Relaxed structures from a DFT study of Ge on Ga's site at the Ga core of the perfect 60° dislocation in GaAs (F-43m)

They can include metastable forms and reference structures, such as a clean host or a free molecule. Learned potentials proposed many of the starting structures, and made any amorphous part.

The defect in the dipole's cell (As288Ga287Ge, charge +1), relaxed in r2SCAN:
576
Lattice="18.9511 -19.7375 -0.8986 22.6495 19.7375 0.508 0 0 16.0337" pbc="T T T"
As 24.824 -0.432 -0.229
As 23.018 -3.707 0.013
Ga 18.337 -2.881 -0.001
Ga 25.323 -2.871 0.015
Ga 23.185 -6.172 0.142
As 16.101 -3.756 0.087
As 20.647 -16.86 0.211
Ga 23.03 -16.026 0.208
As 23.193 -13.559 0.237
As 25.609 -10.276 0.231
Ga 20.934 -9.45 0.223
As 20.878 -6.99 0.164
As 27.959 -6.923 0.207
Ga 16.27 -6.196 0.224
As 30.336 -3.44 0.189
Ga 16.143 -16.029 0.269
As 16.285 -13.577 0.328
Ga 25.558 -12.768 0.252
Ga 18.592 -12.736 0.266
As 18.629 -10.282 0.267
Ga 27.955 -9.444 0.271
Ga 30.299 -6.001 0.273
Ga 14.072 -9.483 0.387
As 14.011 -7.061 0.391
Ga 11.646 -3.019 0.419
As 11.139 -0.644 0.389
As 11.778 -10.292 0.512
Ga 32.87 -2.759 0.494
Ga 9.476 -6.368 0.622
As 7.163 -7.049 0.727
As 9.472 -3.987 0.747
As 40.429 -0.437 0.666
As 33.516 -0.333 0.735
Ga 35.928 0.437 0.693
As 36.478 2.862 0.839
Ga 5.17 -2.857 0.878
Ga 1.202 0.443 1.049
Ge 32.129 3.967 1.014
Ga 34.477 7.042 0.96
As 5.71 -0.442 1.075
Ga 8.137 0.328 1.068
As 8.824 2.741 1.139
As 29.892 3.107 1.135
As 32.133 6.365 1.061
Ga 27.548 7.087 1.241
Ga 29.81 10.284 1.165
Ga 11.358 3.447 1.265
As 11.316 5.999 1.25
Ga 13.651 6.92 1.326
As 13.657 9.442 1.275
As 27.519 9.502 1.258
Ga 16 10.269 1.349
Ga 25.329 13.591 1.341
Ga 25.44 3.749 1.411
As 18.404 6.152 1.407
As 25.308 6.192 1.352
Ga 20.708 6.984 1.403
As 20.667 9.445 1.376
Ga 22.969 10.284 1.351
As 23.026 12.74 1.381
As 16.062 12.759 1.355
Ga 18.422 13.555 1.398
As 25.502 16.041 1.421
As 14.446 -0.546 1.544
As 16.253 2.833 1.462
As 23.211 2.861 1.503
Ga 18.554 3.686 1.49
As 18.62 16.02 1.46
Ga 20.996 16.863 1.467
As 21.364 -0.441 1.75
Ga 16.675 0.385 1.667
Ga 23.619 0.422 1.732
As 28.275 -0.35 1.772
As 19.522 -3.716 2.025
Ga 21.797 -2.881 1.987
As 26.608 -3.652 2.064
Ga 14.934 -2.93 2.073
Ga 28.954 -2.774 2.124
Ga 30.276 0.89 2.079
Ga 19.544 -16.02 2.224
Ga 22.047 -12.732 2.242
As 22.097 -10.267 2.23
Ga 24.428 -9.453 2.225
As 17.424 -7.011 2.228
As 24.393 -6.975 2.162
Ga 19.703 -6.17 2.16
Ga 26.72 -6.137 2.187
As 17.205 -16.883 2.262
As 19.715 -13.562 2.264
Ga 15.2 -12.72 2.347
As 29.119 -10.321 2.294
Ga 17.491 -9.455 2.276
As 31.476 -6.89 2.309
As 15.204 -10.29 2.377
Ga 12.874 -6.264 2.413
As 12.751 -3.852 2.401
Ga 10.643 -9.517 2.544
Ga 33.852 -6.127 2.455
As 34.013 -3.639 2.507
As 10.615 -7.122 2.599
Ga 36.451 -2.867 2.57
As 36.973 -0.434 2.69
Ga 39.358 0.421 2.679
Ga 6.073 -6.207 2.756
Ga 8.461 -3.095 2.794
Ga 32.579 0.708 2.77
Ga 35.493 3.81 2.848
As 6.159 -3.777 2.857
As 2.271 -0.415 3.048
As 33.184 3.083 2.981
As 35.551 6.223 2.951
As 9.051 -0.729 3.095
Ga 4.651 0.435 3.077
As 5.206 2.862 3.108
Ga 7.655 3.618 3.138
Ga 30.978 7.116 3.118
As 30.969 9.515 3.141
Ga 28.754 3.921 3.192
As 7.762 6.11 3.162
As 28.705 6.32 3.229
Ga 10.141 6.886 3.234
As 12.668 2.703 3.308
As 24.11 9.459 3.348
Ga 12.487 10.314 3.259
Ga 26.388 10.311 3.281
As 26.424 12.744 3.329
Ga 13.145 0.232 3.425
As 26.599 2.912 3.416
Ga 14.988 3.634 3.423
As 14.878 6.121 3.354
As 21.88 6.161 3.412
Ga 17.204 6.966 3.398
Ga 24.155 7.012 3.363
As 17.178 9.444 3.362
Ga 19.506 10.264 3.381
As 19.57 12.73 3.399
Ga 21.899 13.565 3.396
Ga 24.432 16.89 3.441
As 19.766 2.858 3.52
Ga 22.037 3.706 3.492
As 22.096 16.023 3.462
As 17.9 -0.446 3.719
Ga 20.158 0.411 3.712
Ga 27.041 0.496 3.73
As 24.823 -0.434 3.78
As 23.018 -3.708 4.021
Ga 18.338 -2.879 4.007
Ga 25.322 -2.871 4.025
As 16.102 -3.753 4.095
As 20.647 -16.86 4.221
Ga 23.029 -16.026 4.217
As 23.193 -13.559 4.245
As 25.609 -10.276 4.24
Ga 20.933 -9.451 4.231
As 20.877 -6.991 4.172
As 27.959 -6.922 4.216
Ga 16.272 -6.192 4.233
Ga 23.184 -6.172 4.15
As 30.335 -3.436 4.2
Ga 16.122 -16.031 4.274
As 16.281 -13.579 4.338
Ga 25.557 -12.768 4.261
Ga 18.588 -12.737 4.275
As 18.627 -10.283 4.276
Ga 27.955 -9.444 4.28
Ga 30.299 -5.998 4.282
Ga 14.076 -9.474 4.397
As 14.015 -7.055 4.4
Ga 11.646 -3.019 4.427
As 11.139 -0.645 4.397
As 11.79 -10.282 4.523
Ga 32.868 -2.742 4.501
Ga 9.476 -6.368 4.631
As 7.164 -7.052 4.733
As 40.427 -0.437 4.675
As 33.5 -0.309 4.749
Ga 35.917 0.444 4.704
As 9.472 -3.987 4.755
As 36.449 2.87 4.844
Ga 5.17 -2.857 4.886
Ga 32.119 3.987 5.036
Ga 34.454 7.054 4.978
As 5.709 -0.442 5.083
Ga 8.136 0.329 5.077
Ga 1.2 0.442 5.058
As 8.823 2.741 5.148
As 32.138 6.368 5.079
As 29.901 3.1 5.155
Ga 29.814 10.279 5.174
Ga 11.359 3.447 5.274
As 11.316 6 5.259
Ga 13.651 6.92 5.335
Ga 27.551 7.084 5.26
As 13.657 9.443 5.284
As 27.521 9.5 5.267
Ga 25.444 3.746 5.42
As 18.404 6.153 5.416
As 25.309 6.19 5.361
Ga 20.708 6.984 5.412
As 20.667 9.445 5.385
Ga 16 10.27 5.358
Ga 22.97 10.284 5.361
As 23.026 12.74 5.39
As 16.062 12.76 5.364
Ga 18.422 13.556 5.407
Ga 25.329 13.591 5.35
As 25.502 16.041 5.43
As 16.253 2.833 5.47
As 23.212 2.86 5.51
Ga 18.554 3.687 5.499
As 18.62 16.021 5.469
Ga 20.996 16.864 5.476
As 14.446 -0.545 5.552
Ga 16.675 0.385 5.676
Ga 23.618 0.421 5.741
As 21.364 -0.441 5.758
As 28.271 -0.361 5.783
As 19.522 -3.716 6.033
Ga 21.797 -2.882 5.995
As 26.604 -3.659 6.073
Ga 14.935 -2.928 6.081
Ga 28.947 -2.778 6.133
Ga 30.265 0.893 6.089
Ga 19.536 -16.021 6.23
Ga 22.044 -12.734 6.25
As 22.096 -10.269 6.238
Ga 24.426 -9.455 6.234
As 17.424 -7.011 6.237
As 24.39 -6.978 6.17
Ga 19.703 -6.17 6.168
Ga 26.717 -6.141 6.196
As 17.194 -16.881 6.266
As 19.713 -13.563 6.272
As 29.119 -10.32 6.303
Ga 17.49 -9.456 6.285
As 31.476 -6.888 6.317
Ga 15.19 -12.723 6.356
As 15.204 -10.291 6.385
Ga 12.874 -6.261 6.422
As 12.752 -3.85 6.41
Ga 33.851 -6.121 6.461
As 34.01 -3.631 6.514
Ga 10.642 -9.515 6.551
As 10.616 -7.119 6.608
Ga 36.449 -2.862 6.578
As 36.968 -0.43 6.698
Ga 39.353 0.422 6.687
Ga 6.074 -6.208 6.763
Ga 8.462 -3.095 6.802
Ga 32.569 0.733 6.803
As 6.16 -3.778 6.864
Ga 35.467 3.796 6.875
As 33.176 3.087 6.988
As 35.546 6.216 6.956
As 9.051 -0.728 7.103
As 2.27 -0.415 7.057
Ga 4.651 0.434 7.086
As 5.205 2.862 7.117
Ga 7.655 3.618 7.147
Ga 30.991 7.124 7.107
Ga 28.755 3.907 7.177
As 7.762 6.11 7.171
As 28.717 6.312 7.237
Ga 10.141 6.886 7.242
As 30.967 9.521 7.157
As 12.669 2.703 7.316
Ga 12.487 10.315 7.267
Ga 26.39 10.31 7.289
As 26.425 12.744 7.337
Ga 13.146 0.232 7.434
As 26.595 2.913 7.43
Ga 14.989 3.635 7.431
As 14.879 6.121 7.363
As 21.88 6.161 7.42
Ga 17.205 6.966 7.406
Ga 24.156 7.011 7.371
As 17.178 9.445 7.371
As 24.111 9.458 7.356
Ga 19.506 10.265 7.39
As 19.57 12.731 7.408
Ga 21.899 13.566 7.404
Ga 24.432 16.89 7.45
As 19.767 2.858 7.528
Ga 22.038 3.705 7.499
As 22.095 16.024 7.471
As 17.9 -0.446 7.728
Ga 20.158 0.411 7.72
Ga 27.038 0.497 7.734
As 24.821 -0.435 7.788
As 23.016 -3.71 8.03
Ga 18.339 -2.879 8.015
Ga 25.32 -2.873 8.033
As 16.103 -3.753 8.103
As 20.64 -16.859 8.228
Ga 23.025 -16.026 8.224
As 25.608 -10.277 8.248
Ga 20.932 -9.452 8.24
As 20.877 -6.992 8.18
As 27.958 -6.923 8.224
Ga 16.272 -6.192 8.241
Ga 23.183 -6.173 8.159
As 30.335 -3.438 8.208
Ga 16.125 -16.032 8.287
As 16.28 -13.579 8.345
As 23.191 -13.56 8.253
Ga 25.556 -12.768 8.269
Ga 18.586 -12.738 8.283
As 18.627 -10.283 8.284
Ga 27.954 -9.444 8.288
Ga 30.298 -5.998 8.29
Ga 14.075 -9.475 8.404
As 14.015 -7.055 8.408
Ga 11.647 -3.017 8.436
As 11.139 -0.643 8.405
As 11.789 -10.284 8.529
Ga 32.869 -2.741 8.513
Ga 9.476 -6.367 8.639
As 7.163 -7.047 8.744
As 40.423 -0.435 8.683
Ga 35.912 0.446 8.715
As 9.472 -3.986 8.764
As 33.5 -0.317 8.761
Ga 5.171 -2.86 8.895
As 36.461 2.869 8.858
Ga 32.135 3.974 9.029
Ga 34.448 7.051 8.979
As 5.71 -0.444 9.091
Ga 8.137 0.328 9.085
Ga 1.197 0.443 9.066
As 32.136 6.361 9.079
As 8.824 2.741 9.156
As 29.904 3.106 9.156
Ga 29.812 10.286 9.183
Ga 11.359 3.448 9.282
As 11.316 6 9.267
Ga 13.651 6.921 9.343
Ga 27.557 7.08 9.257
As 13.657 9.444 9.292
As 27.522 9.498 9.275
Ga 25.44 3.746 9.427
As 18.405 6.152 9.424
As 25.311 6.19 9.369
Ga 20.708 6.984 9.42
As 20.668 9.445 9.393
Ga 16 10.273 9.365
Ga 22.971 10.283 9.369
As 23.027 12.739 9.398
As 16.061 12.764 9.371
Ga 18.421 13.559 9.415
Ga 25.33 13.591 9.358
As 25.503 16.041 9.438
As 16.255 2.834 9.479
As 23.209 2.86 9.52
Ga 18.556 3.687 9.508
As 18.618 16.024 9.477
Ga 20.994 16.866 9.484
As 14.447 -0.544 9.561
Ga 16.676 0.385 9.684
Ga 23.616 0.421 9.748
As 21.363 -0.442 9.766
As 28.272 -0.361 9.787
As 19.521 -3.717 10.042
Ga 21.796 -2.882 10.003
As 26.604 -3.66 10.081
Ga 14.935 -2.928 10.089
Ga 28.946 -2.776 10.139
Ga 30.263 0.9 10.086
Ga 19.536 -16.021 10.242
As 22.096 -10.269 10.246
Ga 24.426 -9.455 10.242
As 17.424 -7.012 10.245
As 24.39 -6.979 10.179
Ga 19.702 -6.17 10.176
Ga 26.716 -6.141 10.204
As 17.194 -16.881 10.281
As 19.713 -13.563 10.28
Ga 22.044 -12.734 10.258
As 29.119 -10.321 10.311
Ga 17.49 -9.456 10.293
As 31.475 -6.889 10.325
Ga 15.19 -12.723 10.362
As 15.204 -10.291 10.392
Ga 12.874 -6.262 10.43
As 12.752 -3.85 10.418
Ga 33.851 -6.122 10.472
As 34.01 -3.632 10.526
Ga 10.642 -9.515 10.554
As 10.616 -7.119 10.616
Ga 36.448 -2.862 10.589
As 36.966 -0.429 10.708
Ga 39.352 0.423 10.698
Ga 6.075 -6.209 10.774
Ga 8.462 -3.095 10.811
Ga 32.564 0.73 10.808
As 6.16 -3.779 10.875
Ga 35.466 3.796 10.881
As 33.175 3.084 11.004
As 35.546 6.215 10.959
As 9.05 -0.729 11.113
As 2.271 -0.415 11.063
Ga 4.651 0.435 11.093
As 5.205 2.862 11.123
Ga 30.992 7.123 11.098
Ga 7.655 3.618 11.154
Ga 28.754 3.908 11.17
As 7.761 6.11 11.179
As 28.718 6.313 11.242
As 30.967 9.521 11.164
As 12.669 2.703 11.325
Ga 10.141 6.886 11.251
Ga 12.487 10.315 11.276
Ga 26.391 10.311 11.294
As 26.425 12.744 11.346
Ga 13.146 0.232 11.442
As 26.596 2.914 11.437
Ga 14.989 3.634 11.44
As 14.878 6.121 11.371
As 21.881 6.161 11.429
Ga 17.205 6.966 11.414
Ga 24.156 7.011 11.377
As 17.178 9.445 11.378
As 24.112 9.458 11.365
Ga 19.506 10.265 11.397
As 19.57 12.731 11.415
Ga 21.899 13.566 11.411
As 19.769 2.858 11.539
Ga 22.041 3.705 11.51
As 22.096 16.024 11.477
Ga 24.432 16.89 11.457
As 17.9 -0.446 11.737
Ga 20.159 0.411 11.729
Ga 27.037 0.497 11.735
As 24.821 -0.435 11.795
As 23.016 -3.71 12.038
Ga 18.339 -2.879 12.024
Ga 25.32 -2.873 12.04
As 16.103 -3.753 12.112
As 20.647 -16.86 12.235
Ga 23.029 -16.026 12.232
Ga 20.932 -9.452 12.248
As 20.877 -6.992 12.189
As 27.958 -6.923 12.232
Ga 16.272 -6.192 12.249
Ga 23.183 -6.173 12.167
As 30.335 -3.438 12.215
Ga 16.122 -16.031 12.301
As 23.193 -13.559 12.262
Ga 25.557 -12.768 12.277
Ga 18.588 -12.738 12.292
As 18.627 -10.283 12.293
As 25.609 -10.277 12.256
Ga 27.955 -9.444 12.296
Ga 30.299 -5.999 12.298
As 16.281 -13.579 12.352
Ga 14.077 -9.474 12.41
As 14.015 -7.055 12.416
Ga 11.646 -3.019 12.444
As 11.139 -0.645 12.413
As 11.79 -10.282 12.535
Ga 32.867 -2.742 12.525
Ga 9.476 -6.368 12.647
As 40.428 -0.437 12.689
Ga 35.911 0.445 12.726
As 7.165 -7.053 12.755
As 9.472 -3.987 12.772
As 33.496 -0.31 12.774
Ga 5.17 -2.857 12.903
As 36.449 2.87 12.872
Ga 32.122 3.985 13.023
Ga 34.453 7.055 12.979
As 5.709 -0.442 13.1
Ga 8.135 0.329 13.094
Ga 1.201 0.442 13.074
As 32.138 6.367 13.078
As 8.823 2.741 13.164
As 29.9 3.105 13.159
Ga 29.815 10.278 13.192
Ga 11.358 3.447 13.29
As 11.316 5.999 13.276
Ga 27.552 7.085 13.255
As 13.657 9.443 13.3
As 27.521 9.501 13.283
Ga 25.45 3.747 13.437
As 18.404 6.152 13.432
As 25.311 6.19 13.378
Ga 13.651 6.92 13.352
Ga 20.708 6.984 13.427
As 20.667 9.445 13.401
Ga 16 10.269 13.373
Ga 22.97 10.284 13.376
As 23.026 12.74 13.406
As 16.063 12.759 13.379
Ga 18.422 13.556 13.422
Ga 25.329 13.591 13.366
As 25.502 16.041 13.446
As 16.253 2.833 13.487
As 23.217 2.861 13.532
Ga 18.554 3.686 13.516
As 18.62 16.021 13.484
Ga 20.996 16.864 13.492
As 14.446 -0.546 13.569
Ga 16.675 0.385 13.693
As 21.365 -0.441 13.775
As 28.267 -0.366 13.792
Ga 23.619 0.422 13.756
Ga 21.797 -2.881 14.012
As 19.522 -3.716 14.051
As 26.604 -3.66 14.089
Ga 14.935 -2.929 14.098
Ga 28.947 -2.781 14.147
Ga 30.252 0.899 14.089
Ga 19.545 -16.02 14.248
As 24.391 -6.978 14.187
Ga 19.703 -6.17 14.185
Ga 26.717 -6.141 14.212
As 17.206 -16.883 14.284
As 19.715 -13.563 14.288
Ga 22.046 -12.733 14.267
As 22.096 -10.268 14.255
As 29.119 -10.321 14.32
Ga 17.491 -9.455 14.302
Ga 24.427 -9.455 14.25
As 17.424 -7.011 14.253
As 31.476 -6.89 14.333
Ga 15.2 -12.72 14.37
As 15.204 -10.29 14.401
Ga 12.874 -6.263 14.438
As 12.751 -3.852 14.427
Ga 33.852 -6.128 14.479
As 34.014 -3.64 14.53
Ga 10.644 -9.516 14.561
As 10.616 -7.121 14.625
Ga 36.452 -2.867 14.595
As 36.976 -0.435 14.71
Ga 39.36 0.421 14.703
Ga 6.074 -6.207 14.78
Ga 8.462 -3.095 14.819
Ga 32.541 0.705 14.831
As 6.159 -3.777 14.882
Ga 35.488 3.811 14.906
As 33.176 3.084 15.008
As 35.551 6.224 14.962
As 9.051 -0.728 15.12
As 2.271 -0.415 15.072
Ga 4.651 0.435 15.102
As 5.206 2.862 15.133
Ga 30.983 7.114 15.089
Ga 7.655 3.618 15.163
Ga 28.758 3.93 15.158
As 7.762 6.11 15.187
As 28.708 6.327 15.25
As 30.971 9.513 15.179
As 12.668 2.703 15.333
Ga 10.141 6.886 15.259
Ga 12.487 10.314 15.284
Ga 26.388 10.311 15.302
Ga 14.988 3.634 15.448
As 14.878 6.121 15.379
As 21.88 6.161 15.437
Ga 17.204 6.966 15.423
Ga 24.155 7.012 15.384
As 17.178 9.444 15.387
As 24.11 9.459 15.373
Ga 19.506 10.264 15.405
As 19.57 12.73 15.424
As 26.424 12.744 15.354
Ga 21.899 13.565 15.42
Ga 13.145 0.232 15.451
As 19.766 2.857 15.545
As 26.61 2.917 15.455
Ga 22.037 3.705 15.517
As 22.096 16.023 15.486
Ga 24.432 16.89 15.466
As 17.899 -0.448 15.745
Ga 20.158 0.41 15.738
Ga 27.042 0.498 15.744
